Calculated properties

ZrIr2Pd (P4/mmm), Hf substituting for Zr, 1 in 8 / PET-OMat-S (machine-learned potential) / substitution energy -0.21 eV